{"compound": "Ge3F8", "space_group": "C2/m, no. 12", "method": "r2SCAN, at 0 K, by one route", "spontaneous electric polarisation (P_s) [μC cm⁻²]": 0.0}
{"compound": "Ag2GeS3", "space_group": "Cmc21", "method": "r2SCAN+rVV10, at 0 K, by one route", "spontaneous electric polarisation (P_s) [μC cm⁻²]": 51.2}
{"compound": "Pb3Ti2O7", "space_group": "Imm2", "method": "r2SCAN+rVV10, at 0 K, by one route", "spontaneous electric polarisation (P_s) [μC cm⁻²]": 77.8}
{"compound": "LiFe2NbO6", "space_group": "R3, no. 146", "method": "r2SCAN+U, at 0 K, by one route", "spontaneous electric polarisation (P_s) [μC cm⁻²]": 119.4}
{"compound": "PbHg2I6", "space_group": "P1, no. 1", "method": "optB86b-vdW, at 0 K, by one route", "spontaneous electric polarisation (P_s) [μC cm⁻²]": 23.9}
{"compound": "Li3AlF6", "space_group": "Pna2_1, no. 33", "method": "r2SCAN, at 0 K, by one route", "spontaneous electric polarisation (P_s) [μC cm⁻²]": 0.2}
{"compound": "WSF4", "space_group": "I4mm, no. 107", "method": "r2SCAN+rVV10, at 0 K, by one route", "spontaneous electric polarisation (P_s) [μC cm⁻²]": 80.6}
{"compound": "ice XI (H2O)", "method": "r2SCAN+rVV10, at 0 K, by one route", "spontaneous electric polarisation (P_s) [μC cm⁻²]": 26.1}
{"compound": "Cu2InCrS4", "space_group": "Cm, no. 8", "method": "r2SCAN, at 0 K, by one route", "spontaneous electric polarisation (P_s) [μC cm⁻²]": 31.5}
{"compound": "CsHSO4", "space_group": "P2_1/m, no. 11", "method": "r2SCAN+rVV10, at 0 K, by one route", "spontaneous electric polarisation (P_s) [μC cm⁻²]": 0.0}
{"compound": "Al4CrO5(OH)5", "space_group": "Cmc2_1, no. 36", "method": "r2SCAN+rVV10, at 0 K, by one route", "spontaneous electric polarisation (P_s) [μC cm⁻²]": 24.0}
{"compound": "TaO2(OH)", "space_group": "Ima2", "method": "r2SCAN+rVV10, at 0 K, by one route", "spontaneous electric polarisation (P_s) [μC cm⁻²]": 25.1}
{"compound": "CrO(OH)", "space_group": "Cmc2_1, no. 36", "method": "r2SCAN+rVV10, at 0 K, by one route", "spontaneous electric polarisation (P_s) [μC cm⁻²]": 21.2}
{"compound": "LiNbO3-type FeInO3", "space_group": "R3c", "method": "r2SCAN+U, at 0 K, by one route", "spontaneous electric polarisation (P_s) [μC cm⁻²]": 91.0}
{"compound": "CsBeCl3", "space_group": "Amm2, no. 38", "method": "r2SCAN+rVV10, at 0 K, by one route", "spontaneous electric polarisation (P_s) [μC cm⁻²]": 35.3}
{"compound": "Ge5Sb2Se8", "space_group": "Cm", "method": "r2SCAN+rVV10, at 0 K, by one route", "spontaneous electric polarisation (P_s) [μC cm⁻²]": 50.4}
{"compound": "NaLi2NbSe4", "space_group": "C2/m, no. 12", "method": "r2SCAN+rVV10, at 0 K, by one route", "spontaneous electric polarisation (P_s) [μC cm⁻²]": 0.0}
{"compound": "Cs2RbFeF6", "space_group": "Fm-3m, no. 225", "method": "r2SCAN+U, at 0 K, by one route", "spontaneous electric polarisation (P_s) [μC cm⁻²]": 0.0}
{"compound": "RbNa2Nb3O9", "space_group": "Pmc21", "method": "r2SCAN+rVV10, at 0 K, by one route", "spontaneous electric polarisation (P_s) [μC cm⁻²]": 51.6}
{"compound": "PbGe2Se3", "space_group": "Cmc2_1, no. 36", "method": "r2SCAN+rVV10, at 0 K, by one route", "spontaneous electric polarisation (P_s) [μC cm⁻²]": 65.1}
{"compound": "PI3", "space_group": "P63cm", "method": "rev-vdW-DF2, at 0 K, by one route", "spontaneous electric polarisation (P_s) [μC cm⁻²]": 48.4}
{"compound": "Cd2PI", "space_group": "Pna21", "method": "r2SCAN, at 0 K, by one route", "spontaneous electric polarisation (P_s) [μC cm⁻²]": 0.2}
{"compound": "KNbSe2", "space_group": "P6_3mc, no. 186", "method": "r2SCAN+rVV10, at 0 K, by one route", "spontaneous electric polarisation (P_s) [μC cm⁻²]": 0.7}
{"compound": "CsSbF4", "space_group": "P2_1, no. 4", "method": "r2SCAN, at 0 K, by one route", "spontaneous electric polarisation (P_s) [μC cm⁻²]": 17.7}
{"compound": "Na3YF6", "space_group": "Pc, no. 7", "method": "r2SCAN, at 0 K, by one route", "spontaneous electric polarisation (P_s) [μC cm⁻²]": 16.8}
{"compound": "TlSbSe2", "space_group": "P2_1/m, no. 11", "method": "r2SCAN+rVV10, at 0 K, by one route", "spontaneous electric polarisation (P_s) [μC cm⁻²]": 0.0}
{"compound": "Li2AgFeF6", "space_group": "R3", "method": "r2SCAN+U, at 0 K, by one route", "spontaneous electric polarisation (P_s) [μC cm⁻²]": 36.9}
{"compound": "GeF3", "space_group": "R-3, no. 148", "method": "r2SCAN, at 0 K, by one route", "spontaneous electric polarisation (P_s) [μC cm⁻²]": 0.0}
{"compound": "PbGe2Se2S", "space_group": "Cc, no. 9", "method": "r2SCAN+rVV10, at 0 K, by one route", "spontaneous electric polarisation (P_s) [μC cm⁻²]": 70.5}
{"compound": "LiGaSi2O6", "space_group": "C2", "method": "r2SCAN, at 0 K, by one route", "spontaneous electric polarisation (P_s) [μC cm⁻²]": 0.9}
{"compound": "CuI", "space_group": "P3m1, no. 156", "method": "r2SCAN+rVV10, at 0 K, by one route", "spontaneous electric polarisation (P_s) [μC cm⁻²]": 6.5}
{"compound": "Pm2GeBr2", "space_group": "R-3m", "method": "optB86b-vdW, at 0 K, by one route", "spontaneous electric polarisation (P_s) [μC cm⁻²]": 0.0}